r2SCAN+D3(BJ) run on Bi2S3Sb2Te3 in No. 8, v_Bi (q = 0) (next to 4 S and 1 Te), cell size N_atoms = 30 (remark: doubtful) finished: net spin moment of the cell = 0.259 μB, largest spin moment on one atom = 0.047 μB
DFT (PBEsol) run on Al6As7Ga in No. 8, v_As (q = 0) (site 6 of 7), cell size N_atoms = 42 (remark: doubtful: the moment doesn't fit the electron count, so bands are partly filled on this k-mesh) finished: net spin moment of the cell = 0.764 μB, largest spin moment on one atom = 0.194 μB
r2SCAN meta-GGA run on wurtzite FH4N, v_F (q = 0), cell size N_atoms = 36 finished: net spin moment of the cell = 1 μB, largest spin moment on one atom = 0.043 μB
r2SCAN meta-GGA run on Mg2O3Zn in No. 164, v_Zn (q = 0), cell size N_atoms = 24 finished: net spin moment of the cell = 2 μB, largest spin moment on one atom = 0.233 μB
MS2 run on AlN2Y in No. 156, C_N (site 6 of 6), 16.7% C-doped finished: net spin moment of the cell = 1 μB, largest spin moment on one atom = 0.205 μB
DFT-LDA run on AlGa3O6 in No. 146, Ge_Ga (site 2 of 3), 16.7% Ge-doped (remark: doubtful: the moment doesn't fit the electron count, so bands are partly filled on this k-mesh) finished: net spin moment of the cell = 0.727 μB, largest spin moment on one atom = 0.411 μB
WC run on AlPO4 in I-4, Ge substituting for P, 1 in 5 finished: net spin moment of the cell = 1 μB, largest spin moment on one atom = 0.109 μB
DFT-LDA run on ε-indium monoselenide, I_Se (site 2 of 2), 1-in-16 replacement (remark: doubtful: the moment doesn't fit the electron count, so bands are partly filled on this k-mesh) finished: net spin moment of the cell = 0.555 μB, largest spin moment on one atom = 0.080 μB
vdW-DF2 run on α-silicon nitride, C_N (site 4 of 4), 1-in-16 replacement finished: net spin moment of the cell = 1 μB, largest spin moment on one atom = 0.734 μB
DFT (PBE) run on BaPbTi2O6 in I4mm, F substituting for O (next to 1 Ti), 1 in 18 (remark: doubtful) finished: net spin moment of the cell = 0.111 μB, largest spin moment on one atom = 0.044 μB
r2SCAN meta-GGA run on NbO8TaY2 in No. 5, v_Nb (q = 0), cell size N_atoms = 48 finished: net spin moment of the cell = 5 μB, largest spin moment on one atom = 1.292 μB
DFT-LDA run on CsCdBr3 (cesium cadmium bromide) in No. 194, Sb_Cd, 1-in-6 replacement (remark: doubtful: the moment doesn't fit the electron count, so bands are partly filled on this k-mesh) finished: net spin moment of the cell = 0.750 μB, largest spin moment on one atom = 0.574 μB
r2SCAN meta-GGA run on CdO4Zn3 in No. 156, P_O (site 3 of 8), 1-in-24 replacement finished: net spin moment of the cell = 1.032 μB, largest spin moment on one atom = 0.274 μB
r2SCAN+D3(BJ)-ATM run on Zn2InAl3O8 in Cm, Cu substituting for Zn (site 2 of 2), 1 in 4 finished: net spin moment of the cell = 1 μB, largest spin moment on one atom = 0.663 μB
revTPSS run on Sc2Y3AlN6 in P2/m, neutral Y vacancy (site 1 of 2), 24-atom cell (remark: doubtful: the moment doesn't fit the electron count, so bands are partly filled on this k-mesh) finished: net spin moment of the cell = 2.509 μB, largest spin moment on one atom = 0.239 μB
revPBE run on BeGeP2 in I-42d, B substituting for Be, 1 in 8 (remark: doubtful) finished: net spin moment of the cell = 0.369 μB, largest spin moment on one atom = 0.027 μB
DFT (PBEsol) run on Al2Ga3N6Sc in No. 8, v_Ga (q = 0) (site 3 of 3), cell size N_atoms = 36 (remark: doubtful: the moment doesn't fit the electron count, so bands are partly filled on this k-mesh) finished: net spin moment of the cell = 2.017 μB, largest spin moment on one atom = 0.432 μB
DFT (PBEsol) run on CsCl-type CsBr in Pm-3m, neutral Cs vacancy, 32-atom cell (remark: doubtful) finished: net spin moment of the cell = 0.258 μB, largest spin moment on one atom = 0.011 μB
DFT (PBEsol) run on chalcopyrite CdSnP2 in I-42d, Bi substituting for Sn, 1 in 8 (remark: doubtful) finished: net spin moment of the cell = 0.090 μB, largest spin moment on one atom = 0.007 μB
optB88-vdW run on ZrO2 (zirconia) in No. 137, v_Zr (q = 0), cell size N_atoms = 24 finished: net spin moment of the cell = 4 μB, largest spin moment on one atom = 0.600 μB
r2SCAN meta-GGA run on HgNa4P2 in No. 166, Sn_P, 1-in-8 replacement finished: net spin moment of the cell = 0.999 μB, largest spin moment on one atom = 0.264 μB
DFT (PBEsol) run on LaH2F in P6/mmm, neutral F vacancy, 32-atom cell finished: net spin moment of the cell = 1 μB, largest spin moment on one atom = 0.045 μB
DFT (PBEsol) run on bixbyite indium oxide in No. 206, v_In (q = 0) (site 1 of 2), cell size N_atoms = 40 finished: net spin moment of the cell = 2.999 μB, largest spin moment on one atom = 0.254 μB
HSE06@PBE run on NaGe3P3 in Pmc21, neutral P vacancy (site 3 of 3), 28-atom cell finished: net spin moment of the cell = 1 μB
DFT (PBEsol) run on Mg3O5Zn2 in No. 166, P_O (next to 3 Mg and 3 Zn), 1-in-20 replacement (remark: doubtful) finished: net spin moment of the cell = 0.342 μB, largest spin moment on one atom = 0.083 μB
DFT (PBE) run on Mo3S7SeW in No. 156, Re_Mo (site 3 of 3), 16.7% Re-doped (remark: doubtful) finished: net spin moment of the cell = 0.456 μB, largest spin moment on one atom = 0.440 μB
DFT-LDA run on Ge4SSe3 in Pm, Al substituting for Ge (site 1 of 4), 12.5% Al (remark: doubtful: the moment doesn't fit the electron count, so bands are partly filled on this k-mesh) finished: net spin moment of the cell = 0.883 μB, largest spin moment on one atom = 0.147 μB
DFT (PBE) run on ilmenite-type zinc metagermanate, v_Ge (q = 0), cell size N_atoms = 40 finished: net spin moment of the cell = 4 μB, largest spin moment on one atom = 0.479 μB
r2SCAN meta-GGA run on GaAlN2 in P3m1, C substituting for N (site 3 of 6), 1 in 24 (remark: doubtful) finished: net spin moment of the cell = 1 μB
DFT (PBE) run on VCr2AlO6 in R3, Ga substituting for Al, 1 in 4 (remark: not the ground state) finished: net spin moment of the cell = 32 μB, largest spin moment on one atom = 2.442 μB
r2SCAN meta-GGA run on chalcopyrite As2MgSn in No. 122, Sb_Mg, 1-in-8 replacement (remark: doubtful) finished: net spin moment of the cell = 0.250 μB, largest spin moment on one atom = 0.033 μB
WC run on InN2Y in No. 166, v_N (q = 0), cell size N_atoms = 28 (remark: doubtful) finished: net spin moment of the cell = 0.080 μB, largest spin moment on one atom = 0.003 μB